Computed values

Crystal, System, Functional, Remark, Core-level Hf 4f7/2 binding-energy shift (relative to the substrate's own line) [eV]
clean monoclinic HfO2(001) surface, "surface Hf atom (bonded to 6 O, and to Co of the adsorbate; 1.1 Å below the adsorbate-free surface's top heavy atom) beside intact adsorbed CoCp(CO)2, coverage = 0.95/nm2", HSE06 ΔSCF on r2SCAN+rVV10 geometries, "its lab check passed, but had no case like this; the surface is metastable, as it has a lower form; a bond of the surface opens; less sure, as electrons probably drifted into a level that the hole pulls down; less sure for a transition metal in a compound", -0.32